Computed values

We ran r2SCAN on an O atom (bonded to 1 In, 1 Ga and 2 Zn; to 1 Ga and 2 Zn without the defect; 2.46 Å from the defect) at interstitial H (charge -1; as a hydroxyl; nearest metals Zn at 2.4 Å, Zn at 2.4 Å, In at 2.7 Å, In at 2.7 Å and Ga at 2.7 Å) in In-Ga-Zn oxide (amorphous, 5:1:3 metal atomic ratio) (remark: such values missed their lab check; a learned potential made the glass; it may ionize in a larger cell; metals trap two of the electrons, and in HSE06 such forms are almost never as stable as charge +1) and found that its quadrupole coupling C_Q of ¹⁷O is -2.93 MHz and its field-gradient asymmetry η is 0.46.
When BaHg (space group Pm-3m) (r2SCAN structure) is calculated with HSE06, the product ρλ of resistivity and mean free path (constant mean free path) is 14.9 ×10⁻¹⁶ Ω m².
We ran r2SCAN-D4//ωB97X-D3(BJ) on the gas-phase ion-pair formation e⁻ + HfCpH3 → HfH3⁺ + Cp⁻ + e⁻ (remark: not checked against measurements) and found that its thermochemical threshold energy at 0 K is 10.54 eV.
We ran RPBE on r2SCAN geometries on migration of the Cu interstitial in Zr (space group P6$_3$/mmc) (remark: not checked against measurements; a lower path may be missing) and found that its solution energy at the highest saddle (against bulk Cu) is 1.84 eV.
When the reaction MoO$_2$Cl$_2$* + Si* → MoO$_2$Cl* + SiCl* on Mo(110) precovered with 10.7 Si per nm² (surface cell area 1.12 nm²) is calculated with harmonic transition-state theory on rev-vdW-DF2 (remark: this method missed its lab check on clean surfaces' barriers; an adsorbed state may be short-lived; the surface itself rearranges; may be too fast, as any rise to the separated fragments isn't counted), the log10 of the forward rate constant in s⁻¹ (200 °C, per site at unit coverages) is 3.7, the log10 of the forward rate constant in s⁻¹ (300 °C, per site at unit coverages) is 5.3 and the log10 of the forward rate constant in s⁻¹ (400 °C, per site at unit coverages) is 6.4.
We ran r2SCAN on Cl substituting for Co at the Σ5 (310)[001] symmetric tilt grain boundary in fluorite CoSi2 (substituting for Co 2.0 Å from the boundary plane, one solute atom per 0.89 nm²) (remark: not checked against measurements) and found that its segregation energy from a substitutional site in bulk CoSi2 (negative if bound) is -0.44 eV.
When IrF adsorbed on Si-terminated IrSi(011) (axes b < a < c) is calculated with r2SCAN+rVV10//rev-vdW-DF2 (remark: the same calculation in rev-vdW-DF2 missed its lab check), the formation energy (against Ir(s), HF(g) and H2(g)) is 0.68 eV.
When YRu$_2$Si$_2$ (space group I4/mmm) (crystal structure from r2SCAN) is calculated with LAK + Boltzmann transport with a constant mean free path (remark: not checked against measurements), the transverse orbital magnetoresistance Δρ/ρ (averaged over three axes, with field times mean free path at 100 T nm) is 0.37 %, the transverse orbital magnetoresistance Δρ/ρ (averaged over three axes, with field times mean free path at 1000 T nm) is 16 %, the longitudinal orbital magnetoresistance Δρ/ρ (averaged over three axes, with field times mean free path at 100 T nm) is 0.14 % and the longitudinal orbital magnetoresistance Δρ/ρ (averaged over three axes, with field times mean free path at 1000 T nm) is 6.7 %.
We ran HSE06 on r2SCAN+rVV10 geometries on Co-doped polar orthorhombic HfO$_2$ (Pca2₁) with Co on 3.12% of cation sites and charge-compensating vacancies on 1.56% of O sites (unstressed, one Hf$_{31}$CoO$_{63}$ SQS, +P to −P along the lowest unconstrained path located, 32 f.u. switched) and found that its calculated band gap (at the transition state) is 4.34 eV.
We ran HSE06-D3(BJ)//r2SCAN+rVV10 on the reaction O-[C3H9Si]* + MoCl5 → O-MoCl4* + [C3H9Si]Cl at a full inhibitor layer of (dimethylamino)trimethylsilane (bound by SiMe3(NMe2) + H* → SiC3H9* + C2H7N; 3.0 per nm²) on hydroxylated ZrO$_2$($\bar{1}$11) in the monoclinic phase, with 4.5 bridging OH/nm² (1.33 nm² supercell) (remark: not checked against measurements; a surface atom is drawn up, over an unknown barrier; other bonds change too) and found that its reaction energy (from the separated reactants to the adsorbed products) is -1.95 eV and its reaction energy (from the separated reactants to the separated products) is -1.57 eV.
We ran r2SCAN+rVV10//rev-vdW-DF2 on an adlayer of atomic Cl on Rh(111) (1.01 nm² cell) (remark: the slab's lower magnetic state isn't used) and found that its mean formation energy per adsorbate (1.0 per nm², against Cl2(g)) is -2.50 eV, its mean formation energy per adsorbate (3.0 per nm², against Cl2(g)) is -2.49 eV, its mean formation energy per adsorbate (4.0 per nm², against Cl2(g)) is -2.48 eV, its mean formation energy per adsorbate (6.0 per nm², against Cl2(g)) is -2.35 eV, its mean formation energy per adsorbate (7.0 per nm², against Cl2(g)) is -2.27 eV and its mean formation energy per adsorbate (7.9 per nm², against Cl2(g)) is -2.15 eV.
We ran ωB97M-V//r2SCAN+rVV10 on tris(dimethylamino)(methyl)silane adsorbed on non-crystalline SiO$_2$ with 4.1 surface OH groups per square nanometer (1.45 nm² supercell) (remark: not checked against measurements; one patch of a glass that a learned potential made; the slab has a lower form) and found that its molecular adsorption energy (negative if bound) is -1.21 eV.
We ran PBEsol on Ni substituting for Si at the (011) twin boundary in C54 TiSi2 (one solute atom per 1.13 nm², with a the shortest axis and c the longest) (remark: not checked against measurements; the fracture surfaces are metastable) and found that its Rice-Wang change in the work of separation per solute atom (negative if embrittling) (solute at its most stable site on either fracture surface) is -0.68 eV.
We ran r2SCAN+rVV10 on the reaction Ru(C6H6)(chd) → C12H13Ru* + H* (by C-H scission; Ru(C6H6)(chd) = (benzene)(1,3-cyclohexadiene)ruthenium) at a full inhibitor layer of bis(dimethylamino)dimethylsilane (bound by SiMe2(NMe2)2 → SiC6H17N2* + ½ H2; 1.9 per nm²) on clean (0001) facet of Ru (1.57 nm² supercell) (remark: not checked against measurements; the inhibitors move aside, over an unknown barrier) and found that its reaction energy (from the separated reactants to the adsorbed products) is -0.66 eV.
We ran r2SCAN+rVV10 on the band of the bend of OH bonded to two Al (the 3rd highest in wavenumber of 4 such; 4 modes per cell) at the reacting site after the step O-H* + O-MoF5* → (O)2MoF4* + HF (earlier: MoF6 binds at O-H and loses F as HF) on hydroxylated α-Al$_2$O$_3$(0001) with a bridging OH density of 15.3 nm⁻² (cell area 1.4 nm²) (remark: not checked against measurements; the product may have lower forms) and found that its infrared intensity (per cell, field normal to the surface) is 120 km/mol.
When borosilicate glass B-O scission by H$_2$PO$_4$⁻ (aqueous, cluster model B(OH)$_2$-OSi(OH)$_3$) (explicit solvation by 3 further H2O, 1 mol dm⁻³ etchant, by an associative mechanism) is calculated with B3LYP-D4/C-PCM (remark: this method missed its lab check), the Gibbs energy rise at 25 °C (between the two points that set ωB97M-V's barrier) is 42.0 kJ/mol.